First-principles data

Compound	Case	Theory	Remark	Minimum E_seg with respect to an equivalent bulk RuAl site (negative if bound) [eV]
Cl substituting for Ru at the Σ9 (221)[1-10] symmetric tilt grain boundary in CsCl-type RuAl	1.25 solute atoms per nm²	r²SCAN	not checked against measurements	-1.84